DFT results

rhombohedral Bi2Te3 [R-3m], Gd on Bi's site | DD-RSH-CAM | nearest-neighbor Gd-Te distance (charge state 0): 3.12 Å | distance of the Gd atom from the lattice site, charge 0: 0.15 Å